Calculated properties

compound, symmetry, case, functional, remark, defect formation enthalpy ΔHf [eV]
Sr2Ta5O9, P4/mmm, "neutral Ta vacancy (V_Ta) (6-fold site), pure-element reservoirs, 32-atom supercell", LDA, doubtful: it includes the strain energy of another functional's geometry, 5.3
Zr6AuAg, I4/mmm, "neutral Zr vacancy (V_Zr) (next to 12 Zr), pure-element reservoirs, 32-atom supercell", r2SCAN+SOC, doubtful: it includes the strain energy of another functional's geometry, 3.4